{"formula": "bare a-InGaZnO₄", "case": "surface Ga atom (bonded to 4 O, and to S of the adsorbate; 1.7 Å below the adsorbate-free surface's top heavy atom) beside intact adsorbed H2S, surface concentration Γ = 0.86 nm⁻²", "xc": "PBEsol ΔSCF on r2SCAN+rVV10 geometries", "remark": "its lab check passed, but had no case like this; one small patch, and a learned potential made the glass; its calibration, in a metal, may not carry over; at best metastable, as a reacted form is lower", "Ga 2p3/2 core-electron binding energy (CEBE) from the adsorbate-free substrate's vacuum level on a scale anchored to one measured line [eV]": 1122.64}